At the r2SCAN+rVV10 level, cubic GeTe(111) on Cu2MgSiS4(010) shows an ideal work of separation (W_sep) of 0.36 J m⁻², a minimum distance across the interface d_min of 2.40 Å and an interfacial dipole of -0.13 eV. According to r2SCAN+rVV10, Pb(111) on Ta-ended TaN(0001) (ε-TaN structure) has a separation work of 3.05 J m⁻², an effective work of adhesion min(W_sep, 2γ_metal) of 0.93 J m⁻², a contact angle of 0 ° and an equilibrium interfacial distance d0 of 2.24 Å. According to r2SCAN+rVV10, Sm(0001) on Ta2Si(101) has an ideal work of separation (W_sep) of 3.23 J m⁻², a minimum distance across the interface d_min of 2.83 Å and a work function of Sm minus that of Ta2Si of -0.67 eV. According to r2SCAN+rVV10, Fm-3m PbS(100) on I-43m Li3NbO4(100) has an ideal work of separation (W_sep) of 0.49 J m⁻², a minimum distance across the interface d_min of 2.72 Å and an interfacial dipole of -0.22 eV.